Crystal	Symmetry	System	Method	Result
VCoNi2Si5	Imm2	(1 0 0) face, 5.7 Å slab	PBEsol	density of states within about 0.2 eV of the Fermi energy 0.491 states/eV per atom
Hf2CoGe2	P4/mbm	(100) surface, 12.4 Å film	LDA	density of states within about 0.2 eV of the Fermi energy 0.424 states/eV per atom
NbW2	Cmmm	(1 0 0) face, 9.6 Å slab	r2SCAN+rVV10	density of states within about 0.2 eV of the Fermi energy 0.825 states/eV per atom
Ti3C2N	Immm	-	r2SCAN-L	density of states within about 0.2 eV of the Fermi energy 0.267 states/eV per atom
TiVMo2N4	P3m1	(11-20) surface, 7.0 Å film	PBEsol	density of states within about 0.2 eV of the Fermi energy 0.569 states/eV per atom
Ti2Ge	I4/mmm	(0 0 1) face, 7.1 Å slab	LDA (VWN)	density of states within about 0.2 eV of the Fermi energy 1.482 states/eV per atom
Sc2Hf2Co3	R-3m	(10-11) face, 11.2 Å slab	HSE06	density of states within about 0.2 eV of the Fermi energy 0.441 states/eV per atom
V4WIr5	P4/mmm	(1 1 0) face, 5.8 Å slab	PBEsol	density of states within about 0.2 eV of the Fermi energy 1.134 states/eV per atom
Fe2Zr3Si4	C2/m	(010) surface, 7.8 Å film	LDA	density of states within about 0.2 eV of the Fermi energy 0.749 states/eV per atom; electron spin polarization in an energy window around E_F -17.13 %; max. atomic spin moment m_s 2.236 Bohr magnetons
LaPtPdIn	R3m	-	HSE06	density of states within about 0.2 eV of the Fermi energy 0.447 states/eV per atom; Fermi velocity averaged over the Fermi surface 6.633 10⁵ m/s
RbAgGaF6	C2	-	LDA	density of states within about 0.2 eV of the Fermi energy 0.629 states/eV per atom
Y4BiTe3	I4/mmm	-	r2SCAN+SOC	density of states within about 0.2 eV of the Fermi energy 0.501 states/eV per atom
Y3AuZn2	P-3m1	(11-20) face, 10.0 Å slab	r2SCAN+SOC	density of states within about 0.2 eV of the Fermi energy 0.637 states/eV per atom
V5Ru6Zn	Cmmm	(0 1 0) face, 18.9 Å slab	PBEsol	density of states within about 0.2 eV of the Fermi energy 0.928 states/eV per atom
La2Pt3NiIn2	P3m1	(11-20) face, 6.9 Å slab	HISS	density of states within about 0.2 eV of the Fermi energy 0.394 states/eV per atom
Fe5Ir	P4/mmm	-	r2SCAN	density of states within about 0.2 eV of the Fermi energy 0.491 states/eV per atom; electron spin polarization in an energy window around E_F -37.70 %; max. atomic spin moment m_s 3.092 Bohr magnetons